La4RhInGe4 [C2/m] | r²SCAN | rhodium electric field gradient (Vzz): 3.74 ×10²¹ V/m² | asymmetry parameter η of the Rh EFG tensor: 0.78
RuV11 [Immm, orthorhombic] | r²SCAN | ruthenium electric field gradient (Vzz): -0.81 ×10²¹ V/m² | asymmetry parameter η of the Ru EFG tensor: 0.67 | Ru quadrupolar coupling magnitude: 9.02 MHz | max. NQR freq. (Ru): 2.52 MHz
Ni2Ru [C2/m, monoclinic] | r²SCAN | ruthenium electric field gradient (Vzz): -1.37 ×10²¹ V/m² | asymmetry parameter η of the Ru EFG tensor: 0.92 | Ru quadrupolar coupling magnitude: 15.3 MHz | max. NQR freq. (Ru): 4.10 MHz
MgTaN2 [P4/mmm] | r²SCAN | magnesium electric field gradient (Vzz): 0.02 ×10²¹ V/m² | tantalum electric field gradient (Vzz): -18.2 ×10²¹ V/m² | asymmetry parameter η of the Ta EFG tensor: 0.00 | Ta quadrupolar coupling magnitude: 1398 MHz | max. NQR freq. (Ta): 300 MHz
MgNiSi [Pnma, orthorhombic] | r²SCAN | magnesium electric field gradient (Vzz): -0.91 ×10²¹ V/m² | asymmetry parameter η of the Mg EFG tensor: 0.57 | Mg quadrupolar coupling magnitude: 4.38 MHz | max. NQR freq. (Mg): 1.24 MHz | nickel electric field gradient (Vzz): 2.91 ×10²¹ V/m² | asymmetry parameter η of the Ni EFG tensor: 0.79
La2Fe2Si2C [C2/m] | r²SCAN | lanthanum electric field gradient (Vzz): 3.29 ×10²¹ V/m² | asymmetry parameter η of the La EFG tensor: 0.79 | La quadrupolar coupling magnitude: 16.4 MHz | max. NQR freq. (La): 3.27 MHz | iron electric field gradient (Vzz): -2.92 ×10²¹ V/m² | asymmetry parameter η of the Fe EFG tensor: 0.47
BaGaH5 [P21] | r²SCAN | barium electric field gradient (Vzz): 4.07 ×10²¹ V/m² | asymmetry parameter η of the Ba EFG tensor: 0.75 | Ba quadrupolar coupling magnitude: 23.2 MHz | max. NQR freq. (Ba): 12.6 MHz | gallium electric field gradient (Vzz): -4.08 ×10²¹ V/m² | asymmetry parameter η of the Ga EFG tensor: 0.07
MgO6TeW [R3, rhombohedral] | r²SCAN+rVV10 | tellurium electric field gradient (Vzz): -40.5 ×10²¹ V/m² | asymmetry parameter η of the Te EFG tensor: 0.00